With r2SCAN on r2SCAN+rVV10 geometries, we obtain for the reaction Si-O + H2S → Si-SH + H-O of one molecule with one Si-O bond in amorphous SiOCN containing 11 atomic percent hydrogen (modeled as Si<sub>40</sub>O<sub>40</sub>N<sub>18</sub>C<sub>10</sub>H<sub>14</sub>) (at one 1.63 Å bond picked for a low transition state, with the attacked Si bonded to 4 O, and the leaving O to 2 Si at an angle of 144° to the bond) (remark: barely checked against measurements; the glass is a bond-switching model; probably about 0.2 eV too low, to judge by coupled cluster on molecules) a TS energy (relative to the isolated molecule and bare glass) of 1.25 eV and an E<sub>act</sub> with respect to the molecule's most favorable state next to the bond of 1.56 eV.